a-InGaZnO4 at a low density of 4.75 g/cm³, Zn atom (bonded to 4 O; 3.67 Å from the defect) at interstitial H (charge -1; as H on metal; nearest metals Ga at 1.6 Å, Ga at 2.0 Å, Ga at 2.8 Å, Zn at 3.3 Å and In at 3.4 Å) by r2SCAN (remark: not checked against measurements; a learned potential made the glass; usually not the lowest form at this charge; without the cell's charged background, about 0.2 eV higher per unit of positive charge; with the core hole its sign may differ) → initial-state zinc 1s core-electron binding energy minus its mean value in the film without defects -0.24 eV, initial-state Zn 1s core-level shift (CLS) from the same atom's binding energy in the pristine structure -0.06 eV